According to r2SCAN, the Ca_Rh defect in Ti2Rh (I4/mmm, tetragonal) (1-in-9 replacement) has an energy of substitution of 4.9 eV.